Within r2SCAN+rVV10, SiH3(NEt2) adsorbed on bare Rh(111) (coverage 1.01 per nm², reacted: split into SiC4H10N (on Rh) and 3 × H (on Rh), 3 Si-H bonds opened) is found to have a nonlocal dispersion term of the adsorption energy of -0.64 eV.